| compound | space group | case | theory | remark | formation energy [eV/atom] |
|---|---|---|---|---|---|
| Bi3SbAsSe2 | P-1, No. 2 | - | OFR2 | doubtful: it includes the strain energy of another functional's geometry | -0.12 |
| Ti2Hf3S2Se8 | C2/m, No. 12 | 2D slab, layer number N = 1 | rVV10 | - | -1.17 |
| CdMgSTe | Pmc2_1, No. 26 | - | PBEsol | - | -0.79 |
| Pd2Cr3 | I4/mmm, No. 139 | - | r2SCAN | - | 0.26 |
| Mg3Sn5O8 | Cmm2 | - | r²SCAN+D3(BJ) | - | -1.82 |
| Ta5Ni8 | R-3m | - | MACE-MPA-0 (machine-learned potential) | - | -0.25 |
| AuAgSrSiTe3Se | P1, No. 1 | - | PBEsol | - | -0.50 |
| MgFr2S2 | Ibam, No. 72 | - | MS-PBEl | - | -1.28 |
| La3LuO4Bi4S8 | I4mm | - | mBEEF | doubtful: it includes the strain energy of another functional's geometry | -1.87 |
| Ga2InZn3Rh8Ti2 | I4/mmm, No. 139 | - | PET-MAD-S 1.6 (machine-learned potential) | - | -0.74 |
| PdPtTe2Se2 | P2_1/c, No. 14 | - | r2SCAN | - | -0.24 |
| InPt4Pd4 | I4/mmm, No. 139 | - | SevenNet-0 (machine-learned potential) | - | -0.18 |
| Zr4Ag3Pd5Sn4 | P-43m | - | optB88-vdW | doubtful: it includes the strain energy of another functional's geometry | -0.40 |
| Ga2BaGe2 | P-3m1, No. 164 | - | BEEF-vdW | doubtful: it includes the strain energy of another functional's geometry | -0.33 |
| AlRuIr3Ta3 | I4/mmm, No. 139 | - | TM | - | -0.61 |
| BaMgBi2O5 | Immm | - | TPSS | doubtful: it includes the strain energy of another functional's geometry | -1.91 |
| Pt6Hf4Cd3Mg | Pm, No. 6 | - | PET-MAD-S 1.6 (machine-learned potential) | - | -0.82 |
| Ni4Co7Ru | P3m1, No. 156 | - | PBEsol | doubtful | 0.05 |
| In2Ga6AsPBi6 | Imm2 | - | r2SCAN | - | -0.09 |
| BaSr3Au2O | Immm | - | TM | doubtful: it includes the strain energy of another functional's geometry | -1.03 |
| Pt4Ni4NbTa3 | Pmm2, No. 25 | - | PBEsol | - | -0.53 |
| Ca5ZnPb3 | P63/mcm | - | PBEsol | - | -0.51 |
| VReMoO8 | P3m1 | - | vdW-DF2 | - | -2.26 |
| RuAg2Br6 | R-3, No. 148 | - | MACE-MPA-0 (machine-learned potential) | doubtful: it includes the strain energy of another functional's geometry | -0.47 |
| V2FeBaAg2O8 | P-3m1, No. 164 | - | PBEsol | - | -1.87 |
| PdPt3CaB | P6/mmm, No. 191 | - | vdW-DF3-opt1 | - | -0.66 |
| Sc2SiTe | R-3m, No. 166 | - | PET-MAD-S 1.6 (machine-learned potential) | - | -1.08 |
| Al4Te3SSe2 | Cm, No. 8 | - | r2SCAN | - | -0.77 |
| Zr3Ga5 | Cmcm | - | PET-OMAD-S (machine-learned potential) | - | -0.67 |
| Bi2MnTi4 | I4/mcm, No. 140 | - | r2SCAN | doubtful: it includes the strain energy of another functional's geometry | -0.28 |
| Co3NbTi2 | Imma, No. 74 | - | MS-PBEl | doubtful: it includes the strain energy of another functional's geometry | -0.33 |
| Ga2AgNaTe4 | I-4, No. 82 | - | PBEsol | - | -0.36 |